the reaction Mo(N(CH3)2)4* → Mo(N(CH3)2)3* + N(CH3)2* on Mo(110) precovered with 3.4 C2H5 per nm² (1.75 nm² cell) was studied in harmonic transition-state theory on RPBE//rev-vdW-DF2 (remark: may be too fast, as any rise to the separated fragments isn't counted), where its decadic logarithm of the reactive sticking coefficient at 300 °C in the absence of blocking by the layer equals -27.4. the reaction Ru(cymene)(tmm)* → Ru(cyclo[C(C(CH3)2)CHCHC(CH3)CHCH])(tmm)* + H* on Ru(0001) precovered with 5.0 H per nm² (1.59 nm² cell, cymene: p-cymene, tmm: trimethylenemethane) was studied in harmonic transition-state theory on rev-vdW-DF2 (remark: this method missed its lab check on clean surfaces' barriers; the search may have missed a lower arrangement of the layer; any barrier to entering the layer is left out; may be too fast, as any rise to the separated fragments isn't counted), where its decadic logarithm of the reactive sticking coefficient at 300 °C in the absence of blocking by the layer equals 0.0.